Calculated properties

- Zr2W2N3 (C2/m), -1.6% uniaxial strain along [100]: HSE06 calculated energy band gap 0.00 eV
- Ti2NbMn3 (P4/mmm), -1.5% uniaxial strain along [001]: GGA-PBEsol calculated energy band gap 0.00 eV